First-principles data

* tetragonal BaTiO3 (space group No. 99), Ta incorporated on the Ba sublattice: DD-RSH-CAM (remark: By its imaginary polar vibration the perfect crystal would distort at 0 K, and these numbers are for the undistorted form) transition level above valence band (+3/+2) 3.29 eV, transition level below conduction band (+3/+2) 1.05 eV